Simulation summary

r²SCAN+D3(BJ) run on β-CuSe finished: density of states within about 0.4 eV of the Fermi level = 0.341 states/eV per atom, energy relative to the P63/mmc structure = -6.79 meV/atom
r2SCAN run on trigonal ordered W0.75Mo0.25Fe2 (space group P3m1) finished: density of states within about 0.4 eV of the Fermi level = 0.855 states/eV per atom, spin polarisation near the Fermi level = -7.39 %, largest spin moment on one atom = 2.559 μB